{"compound": "potassium lutetium sulfide", "space_group": "R3̄m", "method": "WC", "hole effective mass (harmonic mean over directions) [m₀]": 0.475}
{"compound": "C2Si3", "space_group": "C2/m", "method": "GFN1-xTB (tight binding)", "mean atomic volume [Å3/atom]": 13}